Zn2Hf3Y2 (R3m), Hg on the Zn site (next to 4 Hf, 4 Y and 3 Zn), 1/8 substitution
functional: r2SCAN meta-GGA
cell parameter a: 4.978 Å
lattice parameter c: 22.13 Å
average of the 11 shortest interatomic distances from the doping site: 3.158 Å
volume change per atom: 1.093 %